Simulation summary

formula, space group, system, theory, result
tetragonal ScAu2Sb, P4/mmm, -, PBEsol, Θ_D (elastic) 193.2 K
rhombohedral In7P4Sb3, R3m, -, r²SCAN, wavenumber of the lowest-lying optical phonon at the Brillouin zone centre (negative if imaginary) 23.44 cm^-1
tetragonal CsKIn2Pb2, P4mm, under +2.25% shear between [100] and [001], PBEsol, wavenumber of the lowest-lying optical phonon at the Brillouin zone centre (negative if imaginary) 29.07 cm^-1
monoclinic Sn3S2I2, C2/m, -, HISS, hole conductivity effective mass (directional harmonic mean) 0.223 m0
orthorhombic GaAl3N4, Amm2, -1.5% (001) biaxial strain, r²SCAN, average κ_L at 300 K 146.0 W/m-K; average κ_L at 300 K (isotopically pure) 153.7 W/m-K
Pd2GeO6, C2/m, -, rVV10, average electron effective mass 0.92 m0
corundum-type diindium trisulfide, -, +0.5% (10-10) biaxial strain, r²SCAN, wavenumber of the lowest-lying optical phonon at the Brillouin zone centre (negative if imaginary) 64.48 cm^-1
trigonal HfZr3Sn2N2, P3m1, -, PBEsol, wavenumber of the lowest-lying optical phonon at the Brillouin zone centre (negative if imaginary) 64.50 cm^-1; phonon-limited basal-plane resistivity at 300 K 12.32 μΩ·cm; phonon-induced electrical resistivity in the c direction at 300 K 42.48 μΩ·cm; electron-phonon interaction constant lambda 0.407; electron mean free path (EMFP) at 300 K 8.052 nm
tetragonal TiRh2Ni, P4/mmm, -, HSE06, enthalpy of formation -0.67 eV/atom
trigonal AgCuF6, P312, under +2.4% shear between [11-20] and [1-100], r2SCAN+D4, net magnetic moment μ 0.00 μ_B/atom
tetragonal Au2Cu2TiS4, I-42m, -, HSE06, volume per atom 19.7 A^3/atom
tetragonal AgRu7, P4/mmm, -, r2SCAN+SOC, volume per atom 14.0 A^3/atom